## LaSiNbO6 (P-31c, No. 163)
TM results
conduction-band effective mass: 1.38 mₑ

## Al2ZnO4 spinel (Fd-3m, No. 227), +2.4% (111) biaxial strain
PBEsol results
conduction-band effective mass: 0.33 mₑ

## MoAg2MgSe4 (I-4, No. 82)
r2SCAN+D3(BJ) results
remark: not the ground state; doubtful
conduction-band effective mass: 1.11 mₑ

## cinnabar (HgS), [1-100]–[11-20] shear strain: +4.5%
MS0 results
conduction-band effective mass: 0.72 mₑ
experiment: unstrained HgS (zinc blende, F-43m): electron mass 0.05 m_e

## KBe2BO3H2 (R32)
PBEsol results
conduction-band effective mass: 0.74 mₑ

## Sr2PbO4 (P21/c)
vdW-DF3-opt1 results
conduction-band effective mass: 0.40 mₑ

## K4ThO4 (C2/m)
LDA results
conduction-band effective mass: 0.62 mₑ

## CH8N4O4S (P-1, No. 2), under 1.5 GPa
rVV10 results
remark: doubtful
conduction-band effective mass: 5.00 mₑ

## CH3N3O2S (P-1), +2% uniaxial strain along [001]
LDA results
conduction-band effective mass: 6.55 mₑ

## WMoZrO8 (Cm, No. 8)
revTPSS results
conduction-band effective mass: 0.83 mₑ

## Al7PSb6 (I-4m2, No. 119)
SCAN results
conduction-band effective mass: 0.26 mₑ

## ordered Zn0.4Mg0.6S0.8Se0.2 (R3m, No. 160)
r2SCAN results
conduction-band effective mass: 0.23 mₑ

## AlGaBAs3 (Cm, No. 8)
PBEsol results
remark: doubtful
conduction-band effective mass: 0.33 mₑ

## PtSnS4 (P3m1, No. 156), under biaxial strain of -3% in the (0001) plane, other dimensions fixed
LDA results
conduction-band effective mass: 0.52 mₑ

## C5Cl3MnO5Sn (P21/c, No. 14), +1% (001) biaxial strain
HSE06 results
conduction-band effective mass: 1.75 mₑ

## Rb2K2Ag2AsP (P1), P1 order with 67% unlike pairs
r2SCAN results
conduction-band effective mass: 0.41 mₑ